1. amorphous phase of InGaZnO4 (3 K/ps quench), O atom (neighbours Ga at 1.81 Å (which has 4 O), Ga at 1.91 Å (6 O), In at 2.23 Å (6 O); H at 2.10 Å; 2.1 Å from the defect) at interstitial H (charge 0; as H on metal; nearest metals Zn at 1.7 Å, Ga at 2.2 Å, Ga at 2.7 Å, In at 2.9 Å and Zn at 3.2 Å): LAK on r²SCAN geometries (remark: a learned potential made the glass; this form is never the stable one in HSE06) local s spin magnetization inside the PAW sphere 0.005 electrons, p spin population ρp inside the atom's PAW sphere 0.119 electrons